First-principles data

Task: estimate the transition-state theory on rev-vdW-DF2//r2SCAN+rVV10 result for the reaction PCl3 → PCl2* + Cl* (opening one of the surface's Si-O bonds) on dried amorphous SiO2, with strained, exposed Si and 1.4 free OH per nm² (1.45 nm² cell, gas at 10 Pa) (remark: this method missed its lab check on sticking probabilities; one patch of a glass that a learned potential made; the slab has a lower form).
Answer: activation energy for reaction out of the adsorbed state from the Arrhenius equation at 250 °C 0.50 eV, log10 of the surface reaction rate constant relative to the adsorbed state, k in s⁻¹, T = 250 °C 6.6, log10 of the backward rate constant (s⁻¹) at 250 °C -0.2 and log10 of the forward rate per site in s⁻¹ at 250 °C, ignoring the reverse reaction -1.1

Task: estimate the transition-state theory on optB88-vdW//r2SCAN+rVV10 result for the reaction [C2H3O2]* + MoCl5 → Cl* + [C2H3O2]MoCl4* at a full inhibitor layer of acetic acid (bound by AcOH + OH* → C2H3O2* + H2O; 5.4 per nm²) on a-Al2O3 with a surface OH coverage of 7.2 per nm² (1.11 nm² cell, gas at 10 Pa) (remark: not checked against measurements; an unconfirmed saddle; one patch of a glass that a learned potential made; other bonds change too; the reference layer relaxed to a lower form; the slab has a lower form; with estimated vibrations).
Answer: activation energy for reaction out of the adsorbed state from the Arrhenius equation at 400 °C 2.12 eV, log10 of the surface reaction rate constant relative to the adsorbed state, k in s⁻¹, T = 400 °C -2.7, log10 of the backward rate constant (s⁻¹) at 400 °C 4.7 and log10 of the forward rate per site in s⁻¹ at 400 °C, ignoring the reverse reaction -9.5

Q: What does transition-state theory on r2SCAN+rVV10 give for the reaction TaCl5 → TaCl4* + Cl* on bare Ru(0001) surface (1.01 nm² cell, gas at 10 Pa) (remark: this method missed its lab check on sticking probabilities)?
A: The activation energy for reaction out of the adsorbed state from the Arrhenius equation at 250 °C is 0.14 eV, the log10(A / s⁻¹) for the reaction from the adsorbed state at 250 °C is 12.6, the log10 of the surface reaction rate constant relative to the adsorbed state, k in s⁻¹, T = 250 °C is 11.3, the log10 of the backward rate constant (s⁻¹) at 250 °C is 4.5 and the log10 of the reactive uptake coefficient at 250 °C is 0.0.

Q: What does transition-state theory on r2SCAN+rVV10 give for the reaction Mo(NMe2)4 → Mo(NMe2)3* + NMe2* (Mo(NMe2)4 = tetrakis(dimethylamido)molybdenum) at a full inhibitor layer of (dimethylamino)trimethylsilane (bound by SiMe3(NMe2) → SiC5H14N* + ½ H2; 2.0 per nm²), less one molecule per cell, on bare W(110) surface (1.48 nm² cell, gas at 10 Pa) (remark: not checked against measurements; with estimated vibrations)?
A: The activation energy for reaction out of the adsorbed state from the Arrhenius equation at 250 °C is 0.58 eV, the log10(A / s⁻¹) for the reaction from the adsorbed state at 250 °C is 13.1, the log10 of the surface reaction rate constant relative to the adsorbed state, k in s⁻¹, T = 250 °C is 7.5, the log10 of the backward rate constant (s⁻¹) at 250 °C is 8.1 and the log10 of the forward rate per site in s⁻¹ at 250 °C, ignoring the reverse reaction is 4.1.

Q: What does transition-state theory on HSE06-D3(BJ)//r2SCAN+rVV10 give for the reaction N-H* + Ru(dmpd)2 → N-Ru(dmpd)* + Hdmpd (Ru(dmpd)2 = bis(2,4-dimethylpentadienyl)ruthenium) on amorphous Si3N4, surface groups: 4.3 NH2/nm² + 4.3 NH/nm² (1.16 nm² cell, gas at 10 Pa) (remark: r2SCAN+rVV10 missed its lab check on sticking probabilities; its edge-sharing tetrahedra may be unusually reactive; one patch of a glass that a learned potential made; the slab has a lower form)?
A: The activation energy for reaction out of the adsorbed state from the Arrhenius equation at 250 °C is 1.17 eV, the log10 of the surface reaction rate constant relative to the adsorbed state, k in s⁻¹, T = 250 °C is 0.4, the log10 of the backward rate constant (s⁻¹) at 250 °C is 8.7 and the log10 of the reactive uptake coefficient at 250 °C is -9.0.

Q: What does transition-state theory on rev-vdW-DF2//r2SCAN+rVV10 give for the reaction benzotriazole → C6H5N3* (with its ring open) on pristine TiN(100) (1.16 nm² cell, gas at 10 Pa) (remark: this method missed its lab check on sticking probabilities)?
A: The activation energy for reaction out of the adsorbed state from the Arrhenius equation at 250 °C is 0.23 eV, the log10 of the surface reaction rate constant relative to the adsorbed state, k in s⁻¹, T = 250 °C is 10.9, the log10 of the backward rate constant (s⁻¹) at 250 °C is 7.0 and the log10 of the forward rate per site in s⁻¹ at 250 °C, ignoring the reverse reaction is 4.3.